DD-PBE0 on HSE06 geometries run on 4H-CSi in P63mc, B–Cl complex (B_{Si}–Cl_{C}), 4H polytype, charge +1, spin 1/2, on the hexagonal site of C and the quasi-cubic site of Si, about C1 symmetry, nucleus: C with 4 Si at 1.83 to 1.91 Å, 1.83 Å from the atom with the most spin finished: A_iso(¹³C) = 29.7 MHz, anisotropic ¹³C HFC A_aniso (A∥ = A_iso + 2A_aniso) = 1.49 MHz, spin density integrated over the atom's Voronoi cell = 0.028 electrons
rev-vdW-DF2 run on reaction AlH(CH3)2* → AlH(CH3)* + CH3* on Al-terminated RuAl(100) precovered with 1.9 dmbd per nm², 1.61 nm² cell, dmbd: 2,3-dimethylbutadiene (remark: this method missed its lab check on clean surfaces' barriers; the program warned about an electronic state) finished: reverse Ea relative to isolated adsorbed products = 0.81 eV
rev-vdW-DF2 run on Ni(Me-amd)2 adsorbed on Al/Ni-terminated NiAl(110) precovered with 11.0 H per nm², 1.64 nm² cell, Me-amd: N,N'-dimethylacetamidinate finished: Bader charge on the adsorbate (net) = -1.72 e, change in work function due to adsorption = -1.40 eV, highest harmonic vibrational frequency of the adsorbate = 3065 cm⁻¹
RPBE//rev-vdW-DF2 run on SiCl2OC(CH3)(CHC(CH3)(O))* → acac* + SiCl2* on Co/Si-terminated CoSi2(110), acac: acetylacetonate (remark: not checked against measurements) finished: surface reaction energy ΔE, each adsorbate in its own cell = 0.01 eV
HISS run on interstitial H in amorphous In-Ga-Mg oxide (In:Ga:Mg = 1:1:1), mean over samples (remark: a learned potential made the glass; not checked against measurements) finished: level depth EC − ε(+1/-1) with each charge at its own most stable site (charge -1 limited to the hydride form) = -0.27 eV, EC − ε(+1/-1) with each charge state at its lowest-energy site = 0.06 eV
r2SCAN on r2SCAN+rVV10 geometries run on α-cristobalite SiO2(101) with 4.9 single silanols per nm², adsorbed product of the step O-WCl3(OH)* + H2O → O-WCl2(OH)2* + HCl (earlier: WCl5 binds at O-H and loses Cl as HCl, then H2O replaces the grafted group's Cl with OH, releasing HCl), coverage 0.61 per nm² (remark: the product may have lower forms) finished: ΔE_vac relative to the adsorbate-free surface = 0.23 eV
harmonic transition-state theory on r2SCAN+rVV10//rev-vdW-DF2 run on surface reaction MoO2Br2_ads → MoOBr2_ads + O_ads on Mo(321) with 7.2 × 10¹⁴ cm⁻² of preadsorbed CO, periodic surface cell of 1.11 square nanometres (remark: the same calculation in rev-vdW-DF2 missed its lab check on clean surfaces' barriers; the layer rearranges into a higher form than its reference, and a lower one may exist; may be too fast, as any rise to the separated fragments isn't counted) finished: common logarithm of the reaction probability per surface collision from the gas phase at 300 °C, layer blocking not included = 0.0
binary-encounter-Bethe (BEB) theory on G0W0 levels//ωB97X-D3(BJ) run on gaseous Ge(O)H2, name: dihydridooxogermanium (remark: not checked against measurements) finished: total cross section for ionization by electron impact at 100 eV = 5.83 Å², total cross section for ionization by electron impact at 200 eV = 4.61 Å², total cross section for ionization by electron impact at 500 eV = 2.70 Å², total cross section for ionization by electron impact at 1000 eV = 1.63 Å²
DD-r2SCAN run on Si, S–Te complex (S_{Si}–Te_{Si}), total spin moment of 0 μB in the +2 charge state and 1 μB in the +1 charge state (remark: such values missed their lab check) finished: luminescence band width at 0 K for capture of an electron by the defect with charge +2 = 0.06 eV, emission linewidth at 0 K for hole capture by the +1 charge state = 0.07 eV
DFT (r2SCAN) run on amorphous In-Zn mixed oxide with a molar In-to-Zn ratio of 1:5, Zn atom (bonded to 4 O; 3.11 Å from the defect) at two interstitial H from a split H2 (charge 0; as one H on metal and a hydroxyl; the metals nearest to either H are Zn at 1.7 Å, Zn at 1.7 Å, Zn at 2.3 Å, Zn at 2.4 Å and Zn at 2.6 Å) (remark: such values missed their lab check; a learned potential made the glass) finished: C_Q (e²qQ/h) of ⁶⁷Zn = 21.2 MHz, asymmetry parameter of the nuclear quadrupole interaction = 0.56
r2SCAN ΔSCF run on amorphous Ga-Zn mixed oxide with a molar Ga-to-Zn ratio of 2:1, Ga atom (with a share of the trapped electrons; neighbours O at 1.88, 1.88 and 1.89 Å; nearest metal Ga at 2.39 Å; 1.35 Å from the defect) at an O vacancy (charge 0; the missing O was bonded to 3 Ga; nearest metals Ga at 1.4 Å, Ga at 1.9 Å, Ga at 2.7 Å, Zn at 3.2 Å and Ga at 3.5 Å) (remark: not checked against measurements; a learned potential made the glass) finished: Ga 2p chemical shift in binding energy, referenced to the average of all Ga sites in the defect-free film = -0.69 eV
HSE06 on r2SCAN+rVV10 geometries run on stack of 6 WS2 monolayers in AbA BcB AbA CaC BcB CaC order, stacking order: bottom → top, anions: uppercase (remark: not checked against measurements) finished: calculated bandgap = 1.61 eV
r2SCAN+rVV10//rev-vdW-DF2 run on adsorbed AlCl3 → adsorbed AlCl2 + adsorbed Cl on Al/Sc-terminated Al3Sc(111) bearing 2.5 Me-amd ligands per nm², 2.03 nm² cell, Me-amd: N,N'-dimethylacetamidinate (remark: the same calculation in rev-vdW-DF2 missed its lab check on clean surfaces' barriers; the saddle has no imaginary mode on a rigid slab; the layer rearranges into a higher form than its reference, and a lower one may exist) finished: transition-state energy relative to the gas-phase reactant = -1.37 eV
HSE06 (partly with r2SCAN force constants) + T-matrix and Boltzmann transport run on wurtzite AlN in P63mc, C on N's site, charge +5, C relaxed off the site, like an interstitial beside a vacancy, no free-carrier scattering, 1e20 defects/cm³ (remark: the same calculation in r2SCAN missed its lab check on dopants that give free carriers; the force constants are rough) finished: average mass-only phonon-defect scattering rate at 2 THz = 0.00061 ns⁻¹, average mass-only phonon-defect scattering rate at 3 THz = 0.0030 ns⁻¹, average mass-only phonon-defect scattering rate at 4 THz = 0.0095 ns⁻¹, average mass-only phonon-defect scattering rate at 6 THz = 0.052 ns⁻¹, average mass-only phonon-defect scattering rate at 8 THz = 0.25 ns⁻¹, average mass-only phonon-defect scattering rate at 12 THz = 0.16 ns⁻¹
PBEsol on HSE06 geometries run on monoclinic O2Zr, N–Si complex (N_{O}–Si_{Zr}), charge +2, spin 1/2, on the O site with 3 Zr at a mean 2.09 Å, about C1 symmetry, nucleus: Zr with 6 O at 2.05 to 2.28 Å and 1 N at 2.24 Å, 2.24 Å from the atom with the most spin finished: CQ(⁹¹Zr) = 28.3 MHz, spin density integrated over the atom's Voronoi cell = -0.006 electrons
DFT (r2SCAN) run on amorphous In-Ga-Zn-O (In:Ga:Zn = 2:1:2), O atom (bonded to 3 In and 1 Zn; 3.31 Å from the defect) at interstitial H (charge -1; as H on metal; nearest metals Zn at 1.6 Å, In at 1.9 Å, Ga at 3.4 Å, Zn at 3.5 Å and Zn at 3.5 Å) (remark: such values missed their lab check; a learned potential made the glass; usually not the lowest form at this charge) finished: ¹⁷O C_Q = -2.68 MHz, asymmetry parameter of the nuclear quadrupole interaction = 0.72